DFT results

According to DFT (r2SCAN), NiRhSn₂ (Pnnm, no. 58) has a real relative permittivity (n² − k²) at 633 nm of -6.4 and an imaginary part of the dielectric function at 633 nm of 11.